* baddeleyite (O2Zr), substitutional As on the O site (As(O)), O site, CN = 3 (Zr), d_avg = 2.09 Å, M = 0 μB (q = +1), 1 μB (q = 0), metastable at q = +1: HSE06 + one-dimensional multiphonon theory (remark: it has rearranged away from the named sites; one charge is never the lowest (negative U); the carrier changes its orbital on the way; from an extrapolated curve; near or past the s-wave limit, so it only shows fast capture; such values missed their lab check badly, and real capture can be far faster) electron capture cross-section σ_n at 300 K via direct multiphonon emission, defect charge q = +1 before capture 1.7e-13 cm², electron capture cross-section σ_n at 150 K via direct multiphonon emission, defect charge q = +1 before capture 3.8e-13 cm², electron capture cross-section σ_n at 450 K via direct multiphonon emission, defect charge q = +1 before capture 9.7e-14 cm², C_n (300 K, direct multiphonon capture, defect charge q = +1 before capture) 1.1e-06 cm³/s, E_a of the electron capture cross section around 300 K, defect initially in charge state +1 -0.03 eV
* wurtzite GaN (P63mc), Li on Ga's site next to Mg on Ga's site, net spin 1 μB at charge -2 and 0 μB at charge -3: HISS + one-dimensional multiphonon theory with HSE06 coupling (remark: the pair isn't bound at some charges; such values missed their lab check badly, and real capture can be far faster) electron capture cross-section σ_n at 300 K via direct multiphonon emission, defect charge q = -2 before capture 5.9e-21 cm²